Simulation summary

## am-InGaZnO4, O atom (bonded to 1 Ga and 2 Zn; to 1 In, 1 Ga and 2 Zn without the defect; 3.81 Å from the defect) at interstitial H (charge -1; as a hydroxyl; nearest metals Ga at 2.3 Å, In at 2.8 Å, In at 2.9 Å, In at 3.2 Å and In at 3.3 Å)
LAK on r2SCAN geometries results
remark: such values missed their lab check; a learned potential made the glass; it may ionize in a larger cell; metals trap two of the electrons, and in HSE06 such forms are almost never as stable as charge +1; the sign means little, as η is near 1
¹⁷O quadrupole coupling C_Q (eQV_zz/h): 2.91 MHz